{"compound": "ScZrB2C", "space_group": "R3m, rhombohedral", "method": "r2SCAN", "magnetic moment [μB per atom]": 0.00}
{"compound": "ThAg2As2", "space_group": "R-3m", "method": "HSE06", "magnetic moment [μB per atom]": 0.00}